Calculated properties

crystal & space group & system & method & result \\
\hline
Cu2Ni3Ru2 & R3m, rhombohedral & substitutional Ag on the Cu site (next to 6 Cu and 6 Ni), 12.5% Ag & DFT (r2SCAN) & lattice constant a 2.599 Å; lattice constant c 43.44 Å; mean distance from the doped site to its 12 nearest neighbours 2.593 Å; change in volume per atom 1.578 % \\
B2GaInNb4 & P-6m2, hexagonal & - & DFT (r2SCAN) & lattice constant a 3.220 Å; lattice constant c 14.11 Å \\
AlI4Tl & P21/c, monoclinic & - & hybrid DFT (HSE06) & lattice constant a 8.328 Å; lattice constant b 8.266 Å; lattice constant c 16.43 Å; β of the conventional cell 95.25 ° \\
Al2GaInP4 & I-42m, tetragonal & substitutional Ge on the Al site, 1 in 16 & DFT (r2SCAN) & lattice constant a 5.595 Å; lattice constant c 11.09 Å; mean distance from the doped site to its 4 nearest neighbours 2.439 Å; change in volume per atom 0.304 % \\